crystal & symmetry & method & volume [Å³/atom] \\
\hline
Nb1 S2 Se2 W1 & Pm, monoclinic & r²SCAN+D3(BJ) & 20.0 \\